First-principles data

Q: What does r2SCAN+D3(BJ) give for a nanosheet of Mo1 S2 Se2 W1 [C2/m] (1L) (remark: doubtful)?
A: The VBM depth below vacuum is 5.39 eV.

Q: What does MS-PBEl give for a (100) slab of ordered In0.75Ga0.25P [I-42m] (slab thickness = 14.4 Å)?
A: The VBM depth below vacuum is 5.37 eV.

Q: What does r²SCAN give for a (010) slab of Ga3 In2 P2 Sb3 [Cm] (slab thickness = 4.2 Å)?
A: The VBM depth below vacuum is 5.26 eV.

Task: estimate the SCAN+rVV10 result for a nanosheet of Hf3 S2 Se6 Zr1.
Answer: VBM depth below vacuum 6.08 eV

Q: What does rVV10 give for a (010) slab of Al1 As1 Ga1 Sb1 [Pmm2] (slab thickness = 18.8 Å)?
A: The VBM depth below vacuum is 4.75 eV.

Task: estimate the rev-vdW-DF2 result for a sheet of LiCdI3 [C2/m] (1 layer).
Answer: VBM depth below vacuum 6.60 eV

Q: What does DFT-LDA give for a nanosheet of ordered Zr0.5Ti0.5I2 [Cm] (3L) (remark: doubtful)?
A: The VBM depth below vacuum is 4.19 eV.

Task: estimate the r²SCAN result for the (010) surface of SrCa2Te3 [Immm] (9.6 Å film).
Answer: VBM depth below vacuum 4.79 eV

Q: What does BEEF-vdW give for a (010) slab of As1 Li1 Sr1 [Pnma] (slab thickness = 4.5 Å)?
A: The VBM depth below vacuum is 3.25 eV.

Task: estimate the r²SCAN result for a (100) slab of Cd1 K2 S4 Sn1 [I-4] (slab thickness = 18.1 Å).
Answer: VBM depth below vacuum 6.09 eV

Q: What does GGA-PBEsol give for a (11-20) slab of Al3 In2 P4 Sb1 [R3m] (slab thickness = 4.1 Å)?
A: The VBM depth below vacuum is 5.59 eV.

Task: estimate the GGA-PBEsol result for a (010) slab of As1 Ca2 Ga1 Ge1 [P21/m] (slab thickness = 4.1 Å).
Answer: VBM depth below vacuum 3.04 eV

Task: estimate the TASK result for the (100) surface of KNa4I5 [Immm] (9.2 Å film).
Answer: VBM depth below vacuum 5.93 eV

Q: What does r2SCAN+D3(BJ) give for a nanosheet of Pt1 S6 Sn2 [C2/m] (2L)?
A: The VBM depth below vacuum is 6.61 eV.

Task: estimate the HISS result for the (100) surface of Hg3Zn2Te5 [C2] (15.0 Å film).
Answer: VBM depth below vacuum 6.00 eV

Q: What does r2SCAN+rVV10 give for a (11-20) slab of Ag2 As2 Ca1 Sr1 [P-3m1] (slab thickness = 8.9 Å)?
A: The VBM depth below vacuum is 3.69 eV.

Task: estimate the GGA-PBEsol result for a (010) slab of Al1 Ga2 P2 Sb1 [Cm] (slab thickness = 8.0 Å).
Answer: VBM depth below vacuum 5.17 eV

Q: What does HSE give for the (010) surface of ZrTiGe2O8 [Cmm2] (9.8 Å film)?
A: The VBM depth below vacuum is 8.13 eV.

Q: What does r²SCAN give for a (100) slab of CsSbF4 (cesium tetrafluoroantimonate(III)) [C2] (slab thickness = 11.3 Å)?
A: The VBM depth below vacuum is 7.01 eV.

Task: estimate the r²SCAN result for a (11-20) slab of ordered Mg0.5Cd0.5Te [R3m] (slab thickness = 6.9 Å).
Answer: VBM depth below vacuum 5.70 eV

Q: What does GGA-PBEsol give for a (010) slab of Al1 As3 B1 Ga1 [Cm] (slab thickness = 3.8 Å)?
A: The VBM depth below vacuum is 5.34 eV.

Task: estimate the r2SCAN+D3(BJ)-ATM result for a nanosheet of O6 Pt2 Sn1 [C2/m] (2L).
Answer: VBM depth below vacuum 7.36 eV

Task: estimate the HSE result for a sheet of ZrS3.
Answer: VBM depth below vacuum 6.66 eV

Task: estimate the HSE result for a (001) slab of In1 Na5 S4 [P21/m] (slab thickness = 15.6 Å).
Answer: VBM depth below vacuum 4.87 eV